{"compound": "Sn_2 on NH-terminated TiN(111), NH filling every site of the next N layer", "system": "no reaction with the surface", "method": "RPBE", "remark": "the same calculation in r2SCAN+rVV10 missed its lab check; an idealized termination", "energy of the heaped or upright form less the flat-lying form [eV]": 0.26}
{"compound": "single Ru atom on freestanding pristine hexagonal bilayer SiO₂", "method": "r2SCAN+rVV10", "remark": "not checked against measurements", "out-of-plane migration barrier through the layer from the landing site [eV]": 0.30}